At the PBEsol level, Ca5Ir3S12 (P-62m, No. 189) (-0.8% uniaxial strain along [1-100]) shows a calculated band gap of 0.00 eV.
According to LDA, NiS4V2 (C2/m, No. 12) has a calculated band gap of 0.00 eV.
According to GLLB-SC, CCdFKO3 (P-6m2, No. 187) has a mean electron mass of 0.49 electron masses.
At the r2SCAN level, HgV (P21/m, No. 11) (on the lattice of VAu) (remark: doubtful) shows a density of states within about 0.2 eV of the Fermi level of 0.631 states/eV per atom and a mean Fermi velocity of 4.077 10⁵ m/s.
At the PBEsol level, AsBGaP (Pmm2, No. 25) shows an energy of formation of -0.08 eV per atom.
At the PET-MAD-S 1.6 (machine-learned potential) level, C2Mo3N2Ti5 (C2, No. 5) shows a lowest optical phonon at the zone centre (negative if imaginary) of 81.07 cm⁻¹.
According to r2SCAN, CoIr3Ge2 (P-6m2) has an energy of formation of 0.05 eV per atom.
At the HSE06 level, YLuSi2 (Amm2) shows a bulk modulus of 97 GPa.
According to AM05, BiFeO6Tl2 (P1, No. 1) (spins parallel) has a net moment of 0.50 μB per atom.
According to PET-MAD-S 1.6 (machine-learned potential), As3HfLaMg (P21/m, No. 11) has a lowest optical phonon at the zone centre (negative if imaginary) of 42.71 cm⁻¹.
According to PBEsol, Al2Co4MoTa (P4/mmm, No. 123) (+0.75% biaxial strain in the (001) plane) has a net moment of 0.56 μB per atom.
At the WC level, ordered Ba0.5Sr0.5Zn (R3m, No. 160) shows an energy of formation of -0.11 eV per atom.
According to HSE06, AsCa4Cs4PSb2 (Aem2, No. 39) has a calculated smallest direct gap of 2.342 eV.
According to PBEsol, Nb2PdTa8 (C2/m, No. 12) has a density of states within about 0.4 eV of the Fermi level of 0.952 states/eV per atom.
According to r2SCAN, Ba4CdLi3Pd4Zn4 (R3m, No. 160) has an energy of formation of -0.42 eV per atom.
According to r2SCAN+rVV10, AlCuO5Sc2 (P3m1, No. 156) has a volume of 11.4 Å³ per atom.
At the r2SCAN+D3(BJ) level, GaBr2I (C2/m) shows a volume of 37.6 Å³ per atom.
According to PBEsol, As2FePdSr (F222, No. 22) (+1.6% uniaxial strain along [001]) has a volume of 19.3 Å³ per atom.
At the MACE-MPA-0 (machine-learned potential) level, CsNa2As (Fm-3m) (remark: without LO-TO splitting) shows a top optical phonon of 124 cm⁻¹.
At the WC level, AlGa2Ni6 (C2/m, No. 12) shows a density of states within about 0.2 eV of the Fermi level of 0.793 states/eV per atom.
According to ωB97X, Br14C22 (C2/m, No. 12) has a calculated smallest direct gap of 6.904 eV.
According to r2SCAN+D3(BJ), La2SiBr2 (R-3m) has an energy of formation of -1.75 eV per atom.
At the HSE06 level, CaF6Re (R-3, No. 148) (-1.6% uniaxial strain along [0001]) shows a net moment of 0.38 μB per atom.
According to LAK, SrMoSe4 (I41/amd) has a mean electron mass of 0.53 electron masses.